At the r2SCAN+rVV10 level, the etch step (*O)2SiF2 + PF5(g) → (*O)SiF3 + *OPF4 (PF5 breaking the Si-O back bond; once the site has reacted with 1 HF) on α-cristobalite SiO2(101) surface with 4.9 single silanols/nm² (1.63 nm² cell) shows a shift in the cell's outward dipole moment in the adsorbed-product state, referenced to the surface before the step of -0.08 e Å.
According to r2SCAN+rVV10, the etch step (*Si)2(*SiH)Si(NH2) + H2O(g) → (*Si)2(*SiH)Si(OH) + NH3(g) (H2O replacing NH2) on (2×1)-reconstructed Si(100) surface with one NH2/H pair on every dimer and all NH2 on the same side of the row (1.18 nm² cell) has a change in perpendicular dipole moment per cell from the starting surface to the end of the step (positive towards the vacuum, any evolved gas removed) of -0.06 e Å.